* intermetallic LaNiGa2 in Cmmm, #65, (001)-plane biaxial strain: +1.5%: DFT (LDA) D(E) averaged from about 0.2 eV below to about 0.2 eV above EF 0.701 states/eV per atom, strain energy per atom 4.331 meV per atom, mean in-plane stress (negative in compression) 2.740 GPa
* Cu2GeO4 in I-42m: DFT-r2SCAN D(E) averaged from about 0.2 eV below to about 0.2 eV above EF 0.394 states/eV per atom
* Cd2HfZrO6 (cadmium hafnium zirconium oxide) in P4/mmm, #123: DFT-PBEsol (remark: doubtful) D(E) averaged from about 0.2 eV below to about 0.2 eV above EF 0.075 states/eV per atom
* L12 TaCo3 in Pm-3m: AM05 D(E) averaged from about 0.2 eV below to about 0.2 eV above EF 1.013 states/eV per atom, ⟨vF⟩ 2.491 10⁵ m/s
* W6PtAg in Pm-3: DFT-PBE D(E) averaged from about 0.2 eV below to about 0.2 eV above EF 0.843 states/eV per atom
* MoSb2 (molybdenum antimonide) in Pnnm, #58: DFT-PBE D(E) averaged from about 0.2 eV below to about 0.2 eV above EF 0.843 states/eV per atom
* MoSiC2 in R3m, #160: DFT-PBEsol D(E) averaged from about 0.2 eV below to about 0.2 eV above EF 0.398 states/eV per atom, ⟨vF⟩ 3.142 10⁵ m/s, intraband plasma frequency ωp (isotropic average) 3.130 eV, in-plane Drude plasma frequency 3.455 eV, c-axis Drude plasma frequency 2.350 eV, direction-averaged resistivity scaling figure of merit (ρ0λ) 18.88 10⁻¹⁶ Ω m²
* Zr2TiPdSi4 (zirconium titanium palladium silicide) in Pm, #6, (001)-plane biaxial strain: -3.6%: DFT-r2SCAN D(E) averaged from about 0.2 eV below to about 0.2 eV above EF 0.463 states/eV per atom
* PbGeO2S2 in Cmmm, #65: DFT-PBE D(E) averaged from about 0.2 eV below to about 0.2 eV above EF 0.539 states/eV per atom
* CsCl-type MnPd: DFT-PBE (remark: not the ground state) D(E) averaged from about 0.2 eV below to about 0.2 eV above EF 0.535 states/eV per atom, ⟨vF⟩ 6.264 10⁵ m/s, near-EF spin polarization -38.79 %, largest local spin magnetic moment μ_spin 3.975 μ_B; vs experiment: MnPd (CuAuI type, P4/mmm): ordered moment = 4.4 μB (for Mn, 298 K, neutron diffraction)
* Fe3CoB4 (iron cobalt boride) in Pm, #6, uniaxially strained by -1% along [001]: DFT-r2SCAN D(E) averaged from about 0.2 eV below to about 0.2 eV above EF 0.584 states/eV per atom, near-EF spin polarization -27.58 %, largest local spin magnetic moment μ_spin 2.062 μ_B, strain energy per atom 0.791 meV per atom, uniaxial normal stress (compression negative) -3.050 GPa
* Zr4CN3 in Pm-3m, #221, (001)-plane biaxial strain: -1.2%: DFT-PBEsol D(E) averaged from about 0.2 eV below to about 0.2 eV above EF 0.284 states/eV per atom, strain energy per atom 7.224 meV per atom, mean in-plane stress (negative in compression) -8.292 GPa
* Ni4Cd3Ge3 (nickel cadmium germanide) in P2/m, #10, P = 15 GPa: DFT-PBE D(E) averaged from about 0.2 eV below to about 0.2 eV above EF 0.314 states/eV per atom
* ordered NbAs0.5P0.5 in Imm2, #44, +1.5% shear deformation between [010] and [100]: vdW-DF-cx (remark: doubtful) D(E) averaged from about 0.2 eV below to about 0.2 eV above EF 0.176 states/eV per atom, ⟨vF⟩ 3.093 10⁵ m/s
* Mn2NiCuSb2 (manganese nickel copper antimonide) in R3m, #160, uniaxially strained by +1.6% along [0001]: DFT-r2SCAN D(E) averaged from about 0.2 eV below to about 0.2 eV above EF 0.188 states/eV per atom, near-EF spin polarization 69.56 %, largest local spin magnetic moment μ_spin 4.152 μ_B
* TiMo3N4 (titanium molybdenum nitride) in P-3m1, #164: DFT-PBE D(E) averaged from about 0.2 eV below to about 0.2 eV above EF 0.401 states/eV per atom
* tetragonal WSi2 in I4/mmm: SCAN D(E) averaged from about 0.2 eV below to about 0.2 eV above EF 0.070 states/eV per atom
* intermetallic BaCd4La in F-43m, #216, uniaxially strained by +1.5% along [001]: DFT-PBEsol D(E) averaged from about 0.2 eV below to about 0.2 eV above EF 0.689 states/eV per atom, strain energy per atom 0.921 meV per atom, uniaxial normal stress (compression negative) 0.886 GPa
* Pd5TlAs (palladium thallium arsenide) in P4/mmm, #123, uniaxially strained by +1% along [100]: DFT-PBEsol D(E) averaged from about 0.2 eV below to about 0.2 eV above EF 0.153 states/eV per atom, strain energy per atom 0.574 meV per atom, uniaxial normal stress (compression negative) 1.138 GPa
* Ge2Sn in I-4m2, #119: DFT-r2SCAN D(E) averaged from about 0.2 eV below to about 0.2 eV above EF 0.042 states/eV per atom
* Pd6GeSi2 in P-6, #174, P = 9 GPa: DFT-r2SCAN D(E) averaged from about 0.2 eV below to about 0.2 eV above EF 0.211 states/eV per atom
* Ru2GeSi in P4/mmm: DFT-PBEsol D(E) averaged from about 0.2 eV below to about 0.2 eV above EF 0.144 states/eV per atom, intraband plasma frequency ωp (isotropic average) 5.872 eV, in-plane Drude plasma frequency 6.142 eV, c-axis Drude plasma frequency 5.293 eV, direction-averaged resistivity scaling figure of merit (ρ0λ) 15.27 10⁻¹⁶ Ω m², basal-plane ρλ 14.23 10⁻¹⁶ Ω m²
* Zr2SSeTe2 in P3m1, #156, +2.25% shear deformation between [11-20] and [1-100]: DFT (LDA) D(E) averaged from about 0.2 eV below to about 0.2 eV above EF 0.222 states/eV per atom, strain energy per atom 1.423 meV per atom, shearing stress (τ) 0.807 GPa
* LiFeP (lithium iron phosphide) in P4/nmm, #129: DFT-r2SCAN D(E) averaged from about 0.2 eV below to about 0.2 eV above EF 0.483 states/eV per atom
* ordered W0.875Mo0.125 in C2/m, #12, (001)-plane biaxial strain: +2.4%: AM05 D(E) averaged from about 0.2 eV below to about 0.2 eV above EF 0.493 states/eV per atom
* ordered CdSe0.5Te0.5 in R-3m, #166: DFT-PBE D(E) averaged from about 0.2 eV below to about 0.2 eV above EF 0.310 states/eV per atom, ⟨vF⟩ 4.499 10⁵ m/s
* Ti4O5 in I4/m, at 3 GPa: DFT-PBE D(E) averaged from about 0.2 eV below to about 0.2 eV above EF 0.436 states/eV per atom
* Fe in Im-3m, #229: DFT-r2SCAN D(E) averaged from about 0.2 eV below to about 0.2 eV above EF 0.749 states/eV per atom, ⟨vF⟩ 4.411 10⁵ m/s, near-EF spin polarization -67.60 %, largest local spin magnetic moment μ_spin 2.692 μ_B; vs experiment: ordered moment = 2.18 μB (for Fe, net of 3d and 4s parts, neutron diffraction)
* intermetallic RuCo in R-3m, #166, +5.4% shear deformation between [11-20] and [1-100]: RPBE (remark: not the ground state) D(E) averaged from about 0.2 eV below to about 0.2 eV above EF 1.494 states/eV per atom, ⟨vF⟩ 3.751 10⁵ m/s, near-EF spin polarization -18.94 %, largest local spin magnetic moment μ_spin 1.404 μ_B, strain energy per atom 16.41 meV per atom, shearing stress (τ) 7.645 GPa
* NiAl in P-6m2: LAK D(E) averaged from about 0.2 eV below to about 0.2 eV above EF 0.357 states/eV per atom, ⟨vF⟩ 6.523 10⁵ m/s
* MgAu2 in Fd-3m: DFT-PBEsol D(E) averaged from about 0.2 eV below to about 0.2 eV above EF 0.419 states/eV per atom
* FeCo3Si4 (iron cobalt silicide) in R3, #146: TPSS D(E) averaged from about 0.2 eV below to about 0.2 eV above EF 0.546 states/eV per atom, near-EF spin polarization -66.45 %, largest local spin magnetic moment μ_spin 0.461 μ_B